First-principles data

compound  functional  remark  ΔE of reaction with adsorbates at infinite separation [eV]
OH* → H* + O* on Mo(321)  rev-vdW-DF2  not checked against measurements  -0.78